DFT-HSE06 gives the InAl₂Sb₃ (100) surface (C2) (6.7 Å thick) a surface energy σ of 0.56 J/m².
DFT-HSE06 predicts that the (010) surface of SrScCuTe3 (P21/m) (4.2 Å film) has a surface energy σ of 0.35 J/m².
PET-OMat-S (machine-learned potential) predicts that the (10-11) surface of Au4Zn (R-3m) (7.5 Å film) has a surface energy σ of 0.70 J/m².
DFT-PBEsol gives the Rb₂PdH₂ (001) surface (I4/mmm) (12.7 Å thick) a surface energy σ of 0.09 J/m².
DFT-PBEsol predicts that the Ga₄SiO₈ (110) surface (C2/m) (8.5 Å thick) has a surface energy σ of 1.28 J/m².
DFT-PBEsol predicts that the (100) surface of Sr4Bi2O (I4mm) (5.0 Å film) has a surface energy σ of 0.59 J/m².
MACE-MPA-0 (machine-learned potential) gives the (001) surface of MgCd4O5 (I4/mmm) (11.5 Å film) a surface energy σ of 0.43 J/m².
DFT-r2SCAN gives the (001) surface of ZrIr4Sn6 (I-42m) (9.6 Å film) a surface energy σ of 1.06 J/m².
DFT-r2SCAN gives the MgGa₃ (111) surface (Pm-3m) (7.2 Å thick) a surface energy σ of 0.57 J/m².
r2SCAN+SOC predicts that the KSnH (010) surface (P2₁/m) (11.4 Å thick) (remark: doubtful: it includes the strain energy of another functional's geometry) has a surface energy σ of 0.44 J/m².
r2SCAN+SOC gives the (100) surface of LaBiTe (Pnma) (16.0 Å film) a surface energy σ of 0.93 J/m².
MACE-MPA-0+D3(BJ) (machine-learned potential) gives the RbK₂OsO₄ (100) surface (I-4m2) (6.3 Å thick) a surface energy σ of 0.67 J/m².
DFT-r2SCAN predicts that the Ni₃AuSn₆ (11-20) surface (R-3m) (8.5 Å thick) has a surface energy σ of 0.83 J/m².
HSE12 predicts that the In₅N₄P (11-20) surface (R3m) (7.2 Å thick) (remark: doubtful: it includes the strain energy of another functional's geometry) has a surface energy σ of 0.94 J/m².
DFT-PBEsol gives the (10-10) surface of MgScGa (P-62m) (6.0 Å film) a surface energy σ of 1.48 J/m².
SOGGA gives the CaSn₂Te₃ (11-20) surface (P-3m1) (11.1 Å thick) (remark: doubtful: it includes the strain energy of another functional's geometry) a surface energy σ of 0.52 J/m².
MACE-MPA-0 (machine-learned potential) gives the ZrW₄Mo₅ (101) surface (P4/mmm) (6.2 Å thick) a surface energy σ of 3.29 J/m².
mBEEF gives the (11-20) surface of CaYPd4Al2 (P-6m2) (10.8 Å film) (remark: doubtful: it includes the strain energy of another functional's geometry) a surface energy σ of 1.24 J/m².
PET-OMat-S (machine-learned potential) predicts that the MgScHf (100) surface (P4/nmm) (7.9 Å thick) has a surface energy σ of 1.24 J/m².
r2SCAN+rVV10 predicts that the ordered Rb₀.₂Na₀.₈I (110) surface (C2/m) (8.8 Å thick) has a surface energy σ of 0.30 J/m².
HISS predicts that the KNaPdSe₂ (110) surface (Cmc2₁) (14.3 Å thick) (remark: doubtful: it includes the strain energy of another functional's geometry) has a surface energy σ of 0.91 J/m².
DFT-r2SCAN gives the (10-11) surface of CaBe2P2 (P-3m1) (8.7 Å film) a surface energy σ of 0.52 J/m².
DFT-HSE06 predicts that the (010) surface of Ga3Al3Sb2PAs3 (Cm) (6.1 Å film) has a surface energy σ of 0.70 J/m².
DFT-r2SCAN predicts that the YIn₆ (101) surface (P4/nbm) (7.7 Å thick) has a surface energy σ of 0.53 J/m².